Simulation summary

## ligand-exchange pathway from TaH(CH3)2Cl2 + AlH3 to TaH2(CH3)Cl2 + AlH2(CH3) in the gas phase
r2SCAN-D4//ωB97X-D3(BJ) results
remark: not checked against measurements
heat of reaction ΔH at 298 K: 4.8 kJ mol⁻¹

## insertion channel of the gas-phase SiF2 + B(CH3)3 reaction leading to CH3B(CH3)SiF2CH3
ωB97M-V//ωB97X-D3(BJ) results
heat of reaction ΔH at 298 K: -103.0 kJ mol⁻¹
ΔrG(100 °C, 1 bar): -46.8 kJ mol⁻¹
ΔrG(200 °C, 1 bar): -31.9 kJ mol⁻¹
ΔrG(300 °C, 1 bar): -17.3 kJ mol⁻¹
ΔrG(400 °C, 1 bar): -3.0 kJ mol⁻¹

## abstraction Sn(CH3)4(g) + OH(g) → Sn(CH2)(CH3)3(g) + H2O(g)
CCSD(T)//ωB97X-D3(BJ) results
heat of reaction ΔH at 298 K: -67.1 kJ mol⁻¹

## the gas-phase protolysis Pt(MeCp)(CH3)2Cl + HCl → Pt(MeCp)(CH3)Cl2 + CH4
ωB97M-V//ωB97X-D3(BJ) results
remark: this method missed its lab check on transition metals' reaction enthalpies
heat of reaction ΔH at 298 K: -51.2 kJ mol⁻¹
ΔrG(100 °C, 1 bar): -48.0 kJ mol⁻¹
ΔrG(200 °C, 1 bar): -47.2 kJ mol⁻¹
ΔrG(300 °C, 1 bar): -46.3 kJ mol⁻¹
ΔrG(400 °C, 1 bar): -45.3 kJ mol⁻¹